DFT results

| formula | case | method | result |
|---|---|---|---|
| pre-reaction complex of Ni(acac)2 with CH$_3$CH(CH$_3$)OH in the gas-phase protolysis giving Ni(CH$_3$CH(CH$_3$)O)(acac) and Hacac | triplet; Hacac: acetylacetone (enol), acac: acetylacetonate | ωB97X-V | d(Ni–O) for the bond broken by the reaction 1.98 Å; Mayer bond order of the reaction's scissile Ni–O bond 0.87; d(H–O) for the bond broken by the reaction 0.97 Å; Mayer bond order of the reaction's scissile H–O bond 0.93; separation of the nickel and oxygen atoms between which the reaction forms a bond 2.14 Å; Ni-O MBO (bond formed on reaction) 0.29 |
| exit-channel complex of the gas-phase reaction Ni(acac)2 + SiCl$_4$ → Ni(acac)Cl + SiCl$_3$OC(CH$_3$)(CHC(CH$_3$)(O)) | triplet; acac: acetylacetonate | ωB97X-D3(BJ) | d(Ni–O) for the bond broken by the reaction 3.15 Å; Mayer bond order of the reaction's scissile Ni–O bond 0.00; d(Si–Cl) for the bond broken by the reaction 3.86 Å; Mayer bond order of the reaction's scissile Si–Cl bond 0.03; separation of the nickel and chlorine atoms between which the reaction forms a bond 2.20 Å; Ni-Cl MBO (bond formed on reaction) 0.81 |